First-principles data

an O vacancy near the interface of amorphous SiO2 on amorphous InGaZnO4 (model 2), 0.4 Å into the amorphous SiO2 from interface 1 by HISS (remark: one site in one model; one charge is only metastable; the same calculation in HSE06 missed its lab check) => -1/-2 CTL referenced to the VBM of amorphous InGaZnO$_{4}$ 4.01 eV